Simulation summary

compound; space group; system; theory; remark; ionization energy [eV]
MoSSe; P63mc; two-dimensional crystal, 2 layers; PBE+D3(BJ); doubtful; 4.46
N4Si3; -; (0001) slab, about 7 Å thick, with Sb for the outermost N; DFT-PBE; -; 5.22
(001)-oriented AlBiO3 surface; C2/m; 13.5 Å film; revTPSS; -; 5.07
(010)-oriented InN5Sc2Y2 surface; Immm; 9.3 Å film; DFT (LDA); -; 4.00
(11-20)-oriented ordered GaP0.5As0.5 surface; P3m1; 7.8 Å film; DFT-PBEsol; -; 5.36
InGaN2; P3m1; (11-20) surface, 6.6 Å film; DFT-PBEsol; -; 5.45
(010)-oriented AgKO4Y2 surface; C2/m; 5.1 Å film; DFT-PBEsol; -; 3.25
(010)-oriented Cd2MgTe3 surface; Imm2; 20.6 Å film; r2SCAN+rVV10; -; 5.82